* bare (100) facet of MgO, reaction MgCl2(NH3)* + NH3(g) → MgCl2(NH3)2* at a top Mg atom (originally bonded to 5 O), surface area of 1.41 nm² per cell: HSE06-D3(BJ)//r2SCAN+rVV10 (remark: not checked against measurements; a state may be metastable) reaction energy of ligand uptake -0.51 eV
* a-Al₂O₃ with 7.2 F/nm², reaction Al* + F* + SiI4(g) → AlI* + SiFI3(g) at a top Al atom (originally bonded to 2 O and 2 F), surface area of 1.11 nm² per cell: RPBE//r2SCAN+rVV10 (remark: not checked against measurements; one patch of a glass that a learned potential made; the surface is metastable, as it has a lower form) reaction energy of ligand uptake -0.02 eV
* ZnF2(110), reaction Zn* + F* + HI(g) → ZnI* + HF(g) at a top Zn atom (originally bonded to 5 F), 1.65 nm² cell: HSE06-D3(BJ)//r2SCAN+rVV10 (remark: not checked against measurements) reaction energy of ligand uptake -0.62 eV
* bare β-Ga2O3(010), reaction Ga(hfac)2* + Hhfac(g) → Ga(hfac)3* + H* (on O) at a top Ga atom (originally bonded to 3 O), 1.37 nm² cell: r2SCAN+rVV10 (remark: not checked against measurements; a state may be metastable; crowded by its periodic images; the surface is metastable, as it has a lower form) reaction energy of ligand uptake -2.40 eV
* fivefold-coordinated site on the α-AlF₃ (01-12) surface, reaction Al(C2H5)* + F* + Zn(C2H5)2(g) → Al(C2H5)2* + ZnF(C2H5)(g) at a top Al atom (originally bonded to 5 F), surface area of 1.92 nm² per cell: HSE06-D3(BJ)//r2SCAN+rVV10 (remark: not checked against measurements; a state may be metastable) reaction energy of ligand uptake 2.58 eV
* HfF₄(100) surface, reaction HfI* + F* + HI(g) → HfI2* + HF(g) at a top Hf atom (originally bonded to 6 F), surface area of 1.52 nm² per cell: RPBE//r2SCAN+rVV10 (remark: not checked against measurements; a state may be metastable) reaction energy of ligand uptake 1.07 eV
* amorphous-phase HfF₄, reaction HfBr* + F* + HBr(g) → HfBr2* + HF(g) at a top Hf atom (originally bonded to 6 F), surface area of 1.39 nm² per cell: rev-vdW-DF2//r2SCAN+rVV10 (remark: not checked against measurements; one site of one small amorphous model) reaction energy of ligand uptake 0.30 eV
* amorphous-phase AlOF, reaction Al(HCOO)2* + F* + HCOOH(g) → Al(HCOO)3* + HF(g) at a top Al atom (originally bonded to 4 F and 2 O), reconstructed surface, 1.39 nm² cell: r2SCAN+rVV10 (remark: not checked against measurements; a state may be metastable; one site of one small amorphous model) reaction energy of ligand uptake 0.68 eV
* a-HfO₂ surface, no adsorbates, reaction Hf* + CF3COOH(g) → Hf(CF3COO)* + H* (on O) at a top Hf atom (originally bonded to 5 O), surface area of 1.19 nm² per cell: r2SCAN+rVV10 (remark: not checked against measurements; one patch of a glass that a learned potential made) reaction energy of ligand uptake -3.01 eV
* a-SiO₂ with 4.1 F/nm², reaction Si* + F* + HBr(g) → SiBr* + HF(g) at a top Si atom (originally bonded to 3 O and 1 F), surface area of 1.45 nm² per cell: HSE06-D3(BJ)//r2SCAN+rVV10 (remark: not checked against measurements; one patch of a glass that a learned potential made) reaction energy of ligand uptake 0.52 eV
* fivefold site of ScF₃(100), reaction Sc(CH3)* + F* + CH4(g) → Sc(CH3)2* + HF(g) at a top Sc atom (originally bonded to 5 F), surface area of 1.62 nm² per cell: HSE06-D3(BJ)//r2SCAN+rVV10 (remark: not checked against measurements; a state may be metastable) reaction energy of ligand uptake 3.15 eV
* fluorinated rutile SnO2(110), with 9.3 F per nm², reaction SnCl* + F* + SiCl4(g) → SnCl2* + SiFCl3(g) at a top Sn atom (originally bonded to 5 O and 1 F), 1.29 nm² cell: RPBE//r2SCAN+rVV10 (remark: not checked against measurements; a state may be metastable; sensitive to the slab's thickness) reaction energy of ligand uptake 1.52 eV
* bare (111) facet of Cu₂O, reaction Cu* + CH3OH(g) → Cu(OCH3)* + H* (on O) at a top Cu atom (originally bonded to 1 O), surface area of 1.24 nm² per cell: rev-vdW-DF2//r2SCAN+rVV10 (remark: not checked against measurements; its electronic state is in doubt) reaction energy of ligand uptake -0.47 eV
* F-terminated bixbyite In₂O₃(111) (3.4 F nm⁻²), reaction In* + F* + Si(CH3)3(OCH3)(g) → In(OCH3)* + SiF(CH3)3(g) at a top In atom (originally bonded to 3 O and 3 F), surface area of 1.78 nm² per cell: r2SCAN+rVV10 (remark: not checked against measurements) reaction energy of ligand uptake -0.50 eV
* β-ZrF4(100), reaction Zr(NH2)3* + F* + NH3(g) → Zr(NH2)4* + HF(g) at a top Zr atom (originally bonded to 6 F), 1.54 nm² cell: rev-vdW-DF2//r2SCAN+rVV10 (remark: not checked against measurements; a state may be metastable) reaction energy of ligand uptake 1.24 eV
* bare (110) surface of rutile TiO₂, reaction Ti(CF3COO)2* + CF3COOH(g) → Ti(CF3COO)3* + H* (on O) at a top Ti atom (originally bonded to 5 O), surface area of 1.15 nm² per cell: HSE06-D3(BJ)//r2SCAN+rVV10 (remark: not checked against measurements; a state may be metastable; sensitive to the slab's thickness) reaction energy of ligand uptake -0.71 eV
* F/NH-terminated β-Si₃N₄(0001) (6.0 F/nm², 6.0 NH/nm²), reaction Si* + F* + Si(CH3)3(OCH3)(g) → Si(OCH3)* + SiF(CH3)3(g) at a top Si atom (originally bonded to 3 N and 1 F), surface area of 1.50 nm² per cell: rev-vdW-DF2//r2SCAN+rVV10 (remark: not checked against measurements) reaction energy of ligand uptake -0.14 eV
* Ru(0001) + adatom, reaction Ru(acac)2* + Hacac(g) → Ru(acac)3* + 0.5 H2(g) at the added Ru atom (originally bonded to 3 Ru), surface area of 1.57 nm² per cell: RPBE//r2SCAN+rVV10 (remark: not checked against measurements; crowded by its periodic images; its electronic state is in doubt) reaction energy of ligand uptake 1.14 eV
* CoCl₂(10-14) surface, reaction Co* + Cl* + HI(g) → CoI* + HCl(g) at a top Co atom (originally bonded to 5 Cl), surface area of 1.49 nm² per cell: rev-vdW-DF2//r2SCAN+rVV10 (remark: not checked against measurements) reaction energy of ligand uptake -0.22 eV
* CaF₂(111) surface, reaction Ca* + F* + Al(CH3)3(g) → Ca(CH3)* + AlF(CH3)2(g) at a top Ca atom (originally bonded to 7 F), surface area of 1.52 nm² per cell: ωB97M-V//r2SCAN+rVV10 (remark: not checked against measurements) reaction energy of ligand uptake 1.03 eV
* fluorinated hexagonal wurtzite (P6_3mc) ZnO(10-10) with 11.9 F/nm², reaction Zn(acac)* + F* + Sn(acac)2(g) → Zn(acac)2* + SnF(acac)(g) at a top Zn atom (originally bonded to 4 F and 1 O), surface area of 1.34 nm² per cell: ωB97M-V//r2SCAN+rVV10 (remark: not checked against measurements; crowded by its periodic images; the surface is metastable, as it has a lower form) reaction energy of ligand uptake -0.83 eV
* CdF2(111), reaction Cd(hfac)* + F* + Hhfac(g) → Cd(hfac)2* + HF(g) at a top Cd atom (originally bonded to 7 F), 1.50 nm² cell: r2SCAN+rVV10 (remark: not checked against measurements) reaction energy of ligand uptake -0.39 eV
* LaCl₃(10-10) surface, reaction La* + TMEDA(g) → La(TMEDA)* (TMEDA = tetramethylethylenediamine) at a top La atom (originally bonded to 8 Cl), surface area of 1.96 nm² per cell: rev-vdW-DF2//r2SCAN+rVV10 (remark: not checked against measurements; a state may be metastable) reaction energy of ligand uptake -1.08 eV
* bare hexagonal La2O3(0001), reaction La(acac)2* + Hacac(g) → La(acac)3* + H* (on O) at a top La atom (originally bonded to 6 O), 1.20 nm² cell: HSE06-D3(BJ)//r2SCAN+rVV10 (remark: not checked against measurements; a state may be metastable; crowded by its periodic images) reaction energy of ligand uptake -2.33 eV
* MgCl₂(10-14) surface, reaction Mg* + DME(g) → Mg(DME)* (DME = 1,2-dimethoxyethane) at a top Mg atom (originally bonded to 5 Cl), surface area of 1.56 nm² per cell: HSE06-D3(BJ)//r2SCAN+rVV10 (remark: not checked against measurements) reaction energy of ligand uptake -1.28 eV
* LaF₃(0001) surface, reaction La(HCOO)2* + F* + HCOOH(g) → La(HCOO)3* + HF(g) at a top La atom (originally bonded to 9 F), surface area of 1.33 nm² per cell: HSE06-D3(BJ)//r2SCAN+rVV10 (remark: not checked against measurements) reaction energy of ligand uptake -0.07 eV
* MgF₂(110) surface, reaction Mg* + TMEDA(g) → Mg(TMEDA)* (TMEDA = tetramethylethylenediamine) at a top Mg atom (originally bonded to 5 F), surface area of 1.58 nm² per cell: r2SCAN+rVV10 (remark: not checked against measurements) reaction energy of ligand uptake -2.24 eV
* bare CaO(100), reaction Ca(Me2amd)* + H(Me2amd)(g) → Ca(Me2amd)2* + H* (on O) (Me2amd = N,N'-dimethylacetamidinate) at a top Ca atom (originally bonded to 5 O), 1.37 nm² cell: rev-vdW-DF2//r2SCAN+rVV10 (remark: not checked against measurements; a state may be metastable) reaction energy of ligand uptake -1.03 eV
* amorphous-phase GaF₃, reaction Ga(acac)* + F* + Sn(acac)2(g) → Ga(acac)2* + SnF(acac)(g) at a top Ga atom (originally bonded to 5 F), surface area of 1.39 nm² per cell: RPBE//r2SCAN+rVV10 (remark: not checked against measurements; a state may be metastable; one site of one small amorphous model) reaction energy of ligand uptake 0.59 eV